Calculated properties

Calculations on non-crystalline Ge-Se-Te (40 at.% Se and 11 at.% Te, balance Ge) with r2SCAN+rVV10 (remark: a learned potential made the glass) yield a ρ of 4.95 g/cc.